Calculated properties

| Formula | Space group | System | Theory | Remark | Result |
|---|---|---|---|---|---|
| layered hexagonal GaN alloyed with Lu (8.33% of the cation sublattice), flat layers imposed | - | epitaxially strained to the (0001) plane of the wurtzite phase at 0% biaxial strain, single Ga44Lu4N48 SQS | DFT (LDA) | not checked against measurements | lattice constant a 3.195 Å; lattice constant c 5.018 Å |
| w-AlN:Sc with Sc at 41.7% of cation sites | - | (0001)-oriented film at 0% biaxial strain, single Al28Sc20N48 special quasirandom structure | DFT (LDA) | not checked against measurements | lattice constant a 3.302 Å; lattice constant c 4.841 Å |
| wz-AlN with Si and compensating vacancies on 6.25% and 2.08% of the cation lattice sites, respectively | - | (0001)-oriented film at -2% biaxial strain, single Al44Si3N48 special quasirandom structure | r2SCAN+rVV10 | not checked against measurements | lattice constant a 3.033 Å; lattice constant c 5.018 Å |
| yttrium rhodium silicide (YRh3Si2) | P6/mmm | - | DFT (r2SCAN) | - | lattice constant a 5.495 Å; lattice constant c 3.640 Å |
| wurtzite polymorph of AlN | - | at the equilibrium lattice parameters | DFT (r2SCAN) | - | lattice constant a 3.107 Å; lattice constant c 4.979 Å |
| rocksalt MgO with 4 Mg replaced by Be in a supercell of 16 formula units | - | one quasi-random cell, (001) film clamped to the lattice of TiN, space group P1, pseudocubic axes a ≤ b | r2SCAN+rVV10 | not checked against measurements | lattice constant a 4.210 Å; lattice constant b 4.219 Å; lattice constant c 4.131 Å; volume per formula unit 18.33 Å³; largest deviation of a cell angle from 90° 1.5 degrees |
| HfO2:Co (Pca2₁, 9.38% cation-site substitution, 4.69% of O sites vacant for charge balance) | - | no applied stress, one SQS realization with cell contents Hf29Co3O61 | hybrid DFT (HSE06) | not checked against measurements | lattice constant a 5.204 Å; lattice constant b 5.037 Å; lattice constant c 5.066 Å |
| Pca2_1 Hf0.5Zr0.5O2:(Al,Ga) with 6.25% Al and 6.25% Ga on the cation sublattice and 3.12% charge-compensating V_O on the O sublattice | - | no applied stress, one SQS realization with cell contents Hf14Zr14Al2Ga2O62 | r2SCAN+rVV10 | not checked against measurements; the polar phase is strongly distorted | lattice constant a 5.249 Å; lattice constant b 5.008 Å; lattice constant c 5.052 Å |